When a (110)-oriented cubic IrGe<sub>2</sub> surface (Fm-3m, cubic) (d<sub>slab</sub> = 4.2 Å) is calculated with r2SCAN+SOC, the work function Φ is 4.8 eV. When the (0001) surface of Co3Si2 (P-3m1) (9.3 Å film) is calculated with DFT-r2SCAN, the work function Φ is 4.4 eV. When a (010)-oriented monoclinic Mg<sub>2</sub>Pd<sub>3</sub>Zn<sub>4</sub> surface (C2/m, monoclinic) (d<sub>slab</sub> = 3.9 Å) is calculated with MS-PBEl, the work function Φ is 3.3 eV. When a (110)-oriented tetragonal Hf<sub>2</sub>NbGa surface (P4/mmm, tetragonal) (d<sub>slab</sub> = 12.1 Å) is calculated with WC, the work function Φ is 4.4 eV. When a (100)-oriented tetragonal uranium nitride chloride surface (P4/nmm, tetragonal) (d<sub>slab</sub> = 11.4 Å) is calculated with PBEsol+SOC (remark: doubtful), the work function Φ is 3.2 eV. We ran r2SCAN+D3(BJ) on an isolated sheet of monoclinic VSn<sub>2</sub>S<sub>4</sub>Se<sub>2</sub> (C2/m, monoclinic) (1L nanosheet) and found that its work function Φ is 6.2 eV. When a slab cut parallel to the (001) plane of nickel monosilicide (roughly 11 Å in thickness, outermost Ni sites occupied by Ir) is calculated with DFT-PBEsol, the work function Φ is 4.7 eV. We ran TM on a sheet of ScCl (R-3m) (2 layers) and found that its work function Φ is 4.4 eV. When the (100) surface of RuCu5 (C2/m) (3.8 Å film) is calculated with DFT-HSE06 (remark: doubtful), the work function Φ is 4.6 eV. We ran DFT (LDA) on the (100) surface of Cr2NiB2 (Immm) (10.6 Å film) and found that its work function Φ is 4.7 eV. We ran HISS on the (010) surface of LiO3 (Imm2) (7.5 Å film) (remark: doubtful) and found that its work function Φ is 7.0 eV. We ran DFT-PBEsol on the (0001) surface of CrRh3 (P63/mmc) (8.4 Å film) and found that its work function Φ is 5.3 eV. We ran DFT-r2SCAN on a (010)-oriented orthorhombic Hf<sub>3</sub>Pt<sub>2</sub>PdZnIn<sub>2</sub> surface (Amm2, orthorhombic) (d<sub>slab</sub> = 6.4 Å) and found that its work function Φ is 4.3 eV. When a (100)-oriented orthorhombic FeCo<sub>3</sub>Pd<sub>3</sub> surface (Imm2, orthorhombic) (d<sub>slab</sub> = 6.6 Å) is calculated with DFT-r2SCAN, the work function Φ is 4.3 eV. We ran DFT-PBEsol on a (100)-oriented orthorhombic UPtGe surface (Imm2, orthorhombic) (d<sub>slab</sub> = 8.7 Å) and found that its work function Φ is 4.0 eV. We ran DFT-HSE06 on a (11-20)-oriented rhombohedral Ca<sub>2</sub>LaZn<sub>2</sub>Ga<sub>2</sub> surface (R-3m, rhombohedral) (d<sub>slab</sub> = 11.1 Å) (remark: doubtful: the cells may differ in a second way, such as a distortion that only some of them made, so their differences needn't come from the stated change) and found that its work function Φ is 3.4 eV.